First-principles data

At the scalar-relativistic r2SCAN level, the isolated neutral Rh–Xe diatomic system (lowest-lying state found, rV(r)/(Z_1Z_2) in atomic units) (remark: not checked against measurements) shows a screening function (2.4 Å apart) of -6.64e-07 and a screening function (2.6 Å apart) of -5.62e-06.

At the scalar-relativistic r2SCAN level, the isolated neutral H–Mn diatomic system (lowest-lying state found, rV(r)/(Z_1Z_2) in atomic units) (remark: not checked against measurements) shows a screening function (0.6 Å apart) of 0.0593, a screening function (0.7 Å apart) of 0.0399, a screening function (0.8 Å apart) of 0.0264, a screening function (0.9 Å apart) of 0.0164, a screening function (1 Å apart) of 0.00893 and a screening function (1.1 Å apart) of 0.00327.

At the scalar-relativistic r2SCAN level, an isolated pair of neutral C and As atoms (lowest electronic state found, the interaction energy over the bare nuclei's repulsion) (remark: not checked against measurements) shows a screening function (0.4 Å apart) of 0.114, a screening function (0.45 Å apart) of 0.0912, a screening function (0.5 Å apart) of 0.0734, a screening function (0.6 Å apart) of 0.0492, a screening function (0.7 Å apart) of 0.0342 and a screening function (0.8 Å apart) of 0.0241.

At the scalar-relativistic r2SCAN level, the isolated neutral Be–Sc diatomic system (lowest-lying state found, rV(r)/(Z_1Z_2) in atomic units) (remark: not checked against measurements) shows a screening function (2.2 Å apart) of -0.00126.

At the scalar-relativistic r2SCAN level, an isolated pair of neutral N and O atoms (lowest electronic state found, the interaction energy over the bare nuclei's repulsion) (remark: not checked against measurements) shows a screening function (0.25 Å apart) of 0.268, a screening function (0.3 Å apart) of 0.223, a screening function (0.35 Å apart) of 0.186, a screening function (0.4 Å apart) of 0.151, a screening function (0.45 Å apart) of 0.119 and a screening function (0.5 Å apart) of 0.0915.

At the scalar-relativistic r2SCAN level, the isolated neutral Si–Se diatomic system (lowest-lying state found, rV(r)/(Z_1Z_2) in atomic units) (remark: not checked against measurements) shows a screening function (1.1 Å apart) of 0.00858, a screening function (1.2 Å apart) of 0.00597, a screening function (1.3 Å apart) of 0.00387, a screening function (1.4 Å apart) of 0.00222, a screening function (1.5 Å apart) of 0.000951 and a screening function (1.6 Å apart) of 1.29e-05.

At the scalar-relativistic r2SCAN level, the isolated neutral Ge–Cs diatomic system (lowest-lying state found, rV(r)/(Z_1Z_2) in atomic units) (remark: not checked against measurements) shows a screening function (2.2 Å apart) of 0.000138, a screening function (2.4 Å apart) of 2.91e-05, a screening function (2.6 Å apart) of -8.3e-05 and a screening function (2.8 Å apart) of -0.000159.

According to scalar-relativistic r2SCAN, the isolated neutral Na–Ag diatomic system (lowest-lying state found, rV(r)/(Z_1Z_2) in atomic units) (remark: not checked against measurements) has a screening function (1.1 Å apart) of 0.00854, a screening function (1.2 Å apart) of 0.00591, a screening function (1.3 Å apart) of 0.00405, a screening function (1.4 Å apart) of 0.00275, a screening function (1.5 Å apart) of 0.00185 and a screening function (1.6 Å apart) of 0.00121.

At the scalar-relativistic r2SCAN level, the isolated neutral Mn–Nb diatomic system (lowest-lying state found, rV(r)/(Z_1Z_2) in atomic units) (remark: not checked against measurements) shows a screening function (0.6 Å apart) of 0.0383, a screening function (0.7 Å apart) of 0.0249, a screening function (0.8 Å apart) of 0.0157, a screening function (0.9 Å apart) of 0.00993, a screening function (1 Å apart) of 0.00632 and a screening function (1.1 Å apart) of 0.00396.

At the scalar-relativistic r2SCAN level, an isolated pair of neutral Br and Xe atoms (lowest electronic state found, the interaction energy over the bare nuclei's repulsion) (remark: not checked against measurements) shows a screening function (2.2 Å apart) of 0.000248, a screening function (2.4 Å apart) of 0.000111, a screening function (2.6 Å apart) of 3.88e-05, a screening function (2.8 Å apart) of 3.36e-06 and a screening function (3 Å apart) of -1.15e-05.

At the scalar-relativistic r2SCAN level, the isolated neutral S–Ar diatomic system (lowest-lying state found, rV(r)/(Z_1Z_2) in atomic units) (remark: not checked against measurements) shows a screening function (0.45 Å apart) of 0.102, a screening function (0.5 Å apart) of 0.0849, a screening function (0.6 Å apart) of 0.0620, a screening function (0.7 Å apart) of 0.0476, a screening function (0.8 Å apart) of 0.0369 and a screening function (0.9 Å apart) of 0.0278.

According to scalar-relativistic r2SCAN, the isolated neutral Sn–Pb diatomic system (lowest-lying state found, rV(r)/(Z_1Z_2) in atomic units) (remark: not checked against measurements; lacks spin-orbit coupling, which matters here) has a screening function (1.2 Å apart) of 0.00296, a screening function (1.3 Å apart) of 0.00206, a screening function (1.4 Å apart) of 0.00144, a screening function (1.5 Å apart) of 0.000995, a screening function (1.6 Å apart) of 0.000683 and a screening function (1.8 Å apart) of 0.000301.

According to scalar-relativistic r2SCAN, the isolated neutral Na–Ca diatomic system (lowest-lying state found, rV(r)/(Z_1Z_2) in atomic units) (remark: not checked against measurements) has a screening function (1.5 Å apart) of 0.00504, a screening function (1.6 Å apart) of 0.00390, a screening function (1.8 Å apart) of 0.00248, a screening function (2 Å apart) of 0.00169, a screening function (2.2 Å apart) of 0.00119 and a screening function (2.4 Å apart) of 0.000843.

According to scalar-relativistic r2SCAN, an isolated pair of neutral Cl and Xe atoms (lowest electronic state found, the interaction energy over the bare nuclei's repulsion) (remark: not checked against measurements) has a screening function (0.25 Å apart) of 0.180, a screening function (0.3 Å apart) of 0.143, a screening function (0.35 Å apart) of 0.113, a screening function (0.4 Å apart) of 0.0905, a screening function (0.45 Å apart) of 0.0742 and a screening function (0.5 Å apart) of 0.0620.

At the scalar-relativistic r2SCAN level, the isolated neutral H–Ca diatomic system (lowest-lying state found, rV(r)/(Z_1Z_2) in atomic units) (remark: not checked against measurements) shows a screening function (0.25 Å apart) of 0.305, a screening function (0.3 Å apart) of 0.258, a screening function (0.35 Å apart) of 0.216, a screening function (0.4 Å apart) of 0.180, a screening function (0.45 Å apart) of 0.150 and a screening function (0.5 Å apart) of 0.125.

According to scalar-relativistic r2SCAN, an isolated pair of neutral Rb and Ir atoms (lowest electronic state found, the interaction energy over the bare nuclei's repulsion) (remark: not checked against measurements) has a screening function (0.35 Å apart) of 0.0825, a screening function (0.4 Å apart) of 0.0649, a screening function (0.45 Å apart) of 0.0514, a screening function (0.5 Å apart) of 0.0406, a screening function (0.6 Å apart) of 0.0258 and a screening function (0.7 Å apart) of 0.0172.

According to scalar-relativistic r2SCAN, the isolated neutral N–Tl diatomic system (lowest-lying state found, rV(r)/(Z_1Z_2) in atomic units) (remark: not checked against measurements; lacks spin-orbit coupling, which matters here) has a screening function (0.8 Å apart) of 0.0169, a screening function (0.9 Å apart) of 0.0116, a screening function (1 Å apart) of 0.00792, a screening function (1.1 Å apart) of 0.00534, a screening function (1.2 Å apart) of 0.00351 and a screening function (1.3 Å apart) of 0.00223.

According to scalar-relativistic r2SCAN, the isolated neutral Ne–Rh diatomic system (lowest-lying state found, rV(r)/(Z_1Z_2) in atomic units) (remark: not checked against measurements) has a screening function (0.2 Å apart) of 0.260, a screening function (0.25 Å apart) of 0.201, a screening function (0.3 Å apart) of 0.157, a screening function (0.35 Å apart) of 0.125, a screening function (0.4 Å apart) of 0.103 and a screening function (0.45 Å apart) of 0.0846.

At the scalar-relativistic r2SCAN level, the isolated neutral Cu–Os diatomic system (lowest-lying state found, rV(r)/(Z_1Z_2) in atomic units) (remark: not checked against measurements; lacks spin-orbit coupling, which matters here) shows a screening function (1.6 Å apart) of 0.000357, a screening function (1.8 Å apart) of 6.2e-05, a screening function (2 Å apart) of -8.01e-05 and a screening function (2.2 Å apart) of -0.000137.

At the scalar-relativistic r2SCAN level, an isolated pair of neutral Li and Kr atoms (lowest electronic state found, the interaction energy over the bare nuclei's repulsion) (remark: not checked against measurements) shows a screening function (0.1 Å apart) of 0.487, a screening function (0.125 Å apart) of 0.422, a screening function (0.15 Å apart) of 0.367, a screening function (0.2 Å apart) of 0.281, a screening function (0.25 Å apart) of 0.222 and a screening function (0.3 Å apart) of 0.181.

According to scalar-relativistic r2SCAN, the isolated neutral F–Hf diatomic system (lowest-lying state found, rV(r)/(Z_1Z_2) in atomic units) (remark: not checked against measurements; lacks spin-orbit coupling, which matters here) has a screening function (0.8 Å apart) of 0.0137, a screening function (0.9 Å apart) of 0.00892, a screening function (1 Å apart) of 0.00579, a screening function (1.1 Å apart) of 0.00359, a screening function (1.2 Å apart) of 0.00200 and a screening function (1.3 Å apart) of 0.000843.

According to scalar-relativistic r2SCAN, the isolated neutral Pd–In diatomic system (lowest-lying state found, rV(r)/(Z_1Z_2) in atomic units) (remark: not checked against measurements) has a screening function (0.35 Å apart) of 0.0940, a screening function (0.4 Å apart) of 0.0739, a screening function (0.45 Å apart) of 0.0599, a screening function (0.5 Å apart) of 0.0495, a screening function (0.6 Å apart) of 0.0339 and a screening function (0.7 Å apart) of 0.0226.

According to scalar-relativistic r2SCAN, an isolated pair of neutral Al and Kr atoms (lowest electronic state found, the interaction energy over the bare nuclei's repulsion) (remark: not checked against measurements) has a screening function (3 Å apart) of 3.92e-05 and a screening function (3.25 Å apart) of 8.51e-06.

At the scalar-relativistic r2SCAN level, the isolated neutral O–Zn diatomic system (lowest-lying state found, rV(r)/(Z_1Z_2) in atomic units) (remark: not checked against measurements) shows a screening function (0.4 Å apart) of 0.107, a screening function (0.45 Å apart) of 0.0840, a screening function (0.5 Å apart) of 0.0665, a screening function (0.6 Å apart) of 0.0430, a screening function (0.7 Å apart) of 0.0289 and a screening function (0.8 Å apart) of 0.0196.

According to scalar-relativistic r2SCAN, the isolated neutral Co–Pb diatomic system (lowest-lying state found, rV(r)/(Z_1Z_2) in atomic units) (remark: not checked against measurements) has a screening function (0.8 Å apart) of 0.0121 and a screening function (0.9 Å apart) of 0.00840.

According to scalar-relativistic r2SCAN, the isolated neutral Ru–In diatomic system (lowest-lying state found, rV(r)/(Z_1Z_2) in atomic units) (remark: not checked against measurements) has a screening function (0.8 Å apart) of 0.0153, a screening function (0.9 Å apart) of 0.0106, a screening function (1 Å apart) of 0.00752, a screening function (1.1 Å apart) of 0.00540, a screening function (1.2 Å apart) of 0.00386 and a screening function (1.3 Å apart) of 0.00274.

At the scalar-relativistic r2SCAN level, the isolated neutral Na–Nb diatomic system (lowest-lying state found, rV(r)/(Z_1Z_2) in atomic units) (remark: not checked against measurements) shows a screening function (0.2 Å apart) of 0.263, a screening function (0.25 Å apart) of 0.204, a screening function (0.3 Å apart) of 0.159, a screening function (0.35 Å apart) of 0.127, a screening function (0.4 Å apart) of 0.104 and a screening function (0.45 Å apart) of 0.0859.

According to scalar-relativistic r2SCAN, an isolated pair of neutral S and Ru atoms (lowest electronic state found, the interaction energy over the bare nuclei's repulsion) (remark: not checked against measurements) has a screening function (0.6 Å apart) of 0.0438, a screening function (0.7 Å apart) of 0.0310, a screening function (0.8 Å apart) of 0.0219, a screening function (0.9 Å apart) of 0.0149, a screening function (1 Å apart) of 0.00996 and a screening function (1.1 Å apart) of 0.00663.

According to scalar-relativistic r2SCAN, an isolated pair of neutral H and Ta atoms (lowest electronic state found, the interaction energy over the bare nuclei's repulsion) (remark: not checked against measurements) has a screening function (0.3 Å apart) of 0.140, a screening function (0.35 Å apart) of 0.112 and a screening function (0.4 Å apart) of 0.0910.

At the scalar-relativistic r2SCAN level, an isolated pair of neutral N and Rb atoms (lowest electronic state found, the interaction energy over the bare nuclei's repulsion) (remark: not checked against measurements) shows a screening function (0.15 Å apart) of 0.349, a screening function (0.2 Å apart) of 0.270, a screening function (0.25 Å apart) of 0.218, a screening function (0.3 Å apart) of 0.176, a screening function (0.35 Å apart) of 0.140 and a screening function (0.4 Å apart) of 0.113.

According to scalar-relativistic r2SCAN, the isolated neutral Al–Pb diatomic system (lowest-lying state found, rV(r)/(Z_1Z_2) in atomic units) (remark: not checked against measurements) has a screening function (0.25 Å apart) of 0.163, a screening function (0.3 Å apart) of 0.126, a screening function (0.35 Å apart) of 0.0991, a screening function (0.4 Å apart) of 0.0792, a screening function (0.45 Å apart) of 0.0637 and a screening function (0.5 Å apart) of 0.0516.

According to scalar-relativistic r2SCAN, the isolated neutral Ir–Au diatomic system (lowest-lying state found, rV(r)/(Z_1Z_2) in atomic units) (remark: not checked against measurements) has a screening function (0.45 Å apart) of 0.0409, a screening function (0.5 Å apart) of 0.0316, a screening function (0.6 Å apart) of 0.0195, a screening function (0.7 Å apart) of 0.0126, a screening function (0.8 Å apart) of 0.00835 and a screening function (0.9 Å apart) of 0.00560.